crystal & case & functional & remark & closest H(ads)–Si(surf) contact [Å] & closest H(ads)–Nb(surf) contact [Å] \\
\hline
atomic H adsorbed on Si-terminated NbSi2(10-12) precovered with 9.1 Cl per nm² & 1.53 nm² cell & rev-vdW-DF2 & the surface itself rearranges; the layer rearranges into a lower form than its reference; the layer has a lower arrangement that the search missed; the search may have missed a lower arrangement of the layer; may include a further rebuilding of the surface & 1.76 & 1.88 \\